{"compound": "NbMnAl", "space_group": "P63/mmc", "system": "no spin", "method": "MS0", "remark": "doubtful: it includes the strain energy of another functional's geometry", "energy referenced to the solution from a ferromagnetic initial guess [meV per Mn atom]": 816.5}
{"compound": "Pd8Mn", "space_group": "I4/mmm", "system": "without spin polarization", "method": "LDA", "remark": "doubtful: it includes the strain energy of another functional's geometry", "energy referenced to the solution from a ferromagnetic initial guess [meV per Mn atom]": 999.4}
{"compound": "Mn2NbZr", "space_group": "I4_1/amd", "system": "without spin polarization", "method": "BEEF-vdW", "remark": "doubtful: it includes the strain energy of another functional's geometry", "energy referenced to the solution from a ferromagnetic initial guess [meV per Mn atom]": 3.63}
{"compound": "BiMnKCl6", "space_group": "P312", "system": "without spin polarization", "method": "WC", "remark": "doubtful: it includes the strain energy of another functional's geometry", "energy referenced to the solution from a ferromagnetic initial guess [meV per Mn atom]": 2182}
{"compound": "Mn3Zr2Hf", "space_group": "P-3m1", "system": "without spin polarization", "method": "SCAN", "remark": "doubtful: it includes the strain energy of another functional's geometry", "energy referenced to the solution from a ferromagnetic initial guess [meV per Mn atom]": 150.8}
{"compound": "Mn2Ge", "space_group": "P6_3/mmc", "system": "spins antiparallel between neighbouring (11-20) planes", "method": "HSE06", "remark": "doubtful: it includes the strain energy of another functional's geometry", "energy referenced to the solution from a ferromagnetic initial guess [meV per Mn atom]": 32.10}
{"compound": "Sc5MnPd4", "space_group": "P4/mmm", "system": "spins alternating (110) planes", "method": "MS0", "remark": "doubtful: it includes the strain energy of another functional's geometry", "energy referenced to the solution from a ferromagnetic initial guess [meV per Mn atom]": -16.95}